Calculated properties

WCl₅ + Zn(C₂H₅)₂ → W(C₂H₅)Cl₄ + Zn(C₂H₅)Cl (gas-phase ligand exchange)
functional: ωB97X-D3(BJ)
new W–C bond length in the first product: 2.08 angstrom
Mayer bond order (MBO) of the newly formed W–C bond in the first product: 1.05
Hirshfeld atomic charge of tungsten in product 1: 0.52 e
Zn-Cl bond length in the second product (bond formed by the reaction): 2.11 angstrom
Zn–Cl Mayer bond order in the second product (new bond): 1.02
partial atomic charge of zinc in the second product (Hirshfeld method): 0.50 e

reactant complex of the gas-phase protolysis WH2Cp2 + HCOOH → WH2(HCOO)Cp + CpH, singlet
functional: ωB97X-D3(BJ)
r(W–C) of the scissile bond: 2.23 angstrom
bond order (Mayer) of the W–C bond broken on going from reactants to products: 2.50
r(H–O) of the scissile bond: 1.00 angstrom
bond order (Mayer) of the H–O bond broken on going from reactants to products: 0.88
W-O bond distance (bond that forms during the reaction): 3.68 angstrom
W-O Mayer bond order (bond formed by the reaction): 0.00